Computed values

tetragonal Au₂BaGaGe in I4̄m2
functional: r2SCAN
density of states within about 0.2 eV of the Fermi level: 0.438 states/eV per atom
Drude plasma energy (mean over directions): 5.083 eV
Drude plasma energy (in the basal plane): 5.797 eV
Drude plasma energy (along c): 3.211 eV
resistivity times mean free path, ρλ (mean over directions): 14.64 10⁻¹⁶ Ω m²
resistivity times mean free path, ρλ (in the basal plane): 11.40 10⁻¹⁶ Ω m²